Task: estimate the GGA-PBEsol result for Zn3NbTi2 in P4/mmm.
Answer: density of states within about 0.4 eV of the Fermi energy 0.856 states/eV per atom

Task: estimate the DFT-LDA result for V_Ir (q = 0) in CuIr2Ti in P4/mmm (32 atoms per supercell).
Answer: density of states within about 0.4 eV of the Fermi energy 0.704 states/eV per atom